## CuFe2O12V3 (space group P-1)
r2SCAN+U results
theoretical band-gap energy: 0.83 eV

## Ga2ScTh2 (space group P4/mbm)
r2SCAN meta-GGA results
crystal density: 8.48 g cm⁻³
energy relative to the most stable decomposition products: 0 meV per atom
cohesive energy per atom: 4.87 eV per atom
DOS at EF: 0.90 per eV per atom

## Pb4Sb2Te2S5 (space group R-3m)
HSE06 hybrid DFT results
theoretical band-gap energy: 0.63 eV

## O24PrSb7Ti6 (space group P1), (101) face
r2SCAN meta-GGA results
surface energy: 0.91 J/m2

## AuCu3In4Te8 (space group P1)
a search for surface states (r2SCAN+rVV10) results
remark: may differ on a face or cut of like energy; a narrow gap among heavy atoms, without spin-orbit coupling
theoretical band gap narrowing due to unoccupied surface states: 0.00 eV
theoretical extent of occupied surface states into the band gap: 0.00 eV
theoretical total extent of surface states into the band gap: 0.00 eV

## S2Sc3Si (space group Immm)
r2SCAN+rVV10 results
crystal density: 3.39 g cm⁻³
energy relative to the most stable decomposition products: 12 meV per atom
cohesive energy per atom: 5.67 eV per atom
DOS at EF: 0.28 per eV per atom

## Ca2Rh2Sb (space group C2/c)
r2SCAN+rVV10 results
ΔHf: -0.75 eV per atom

## Cu4GaY (space group Cmmm)
r2SCAN meta-GGA results
volume per atom: 15.0 Å³/atom